According to TASK, substitutional Al on an Zr site near the amorphous ZrO2/amorphous Al2O3 interface (1.3 Å into the amorphous ZrO2 from interface 1, at a site bonded to 7 O) (remark: one site in one model; a metastable level in HSE06; involves a charge at which the stack's own anions bond to each other; not converged with the cell's size; the same calculation in HSE06 missed its lab check) has a transition level above valence band of amorphous ZrO2 (+1/0) of 1.52 eV.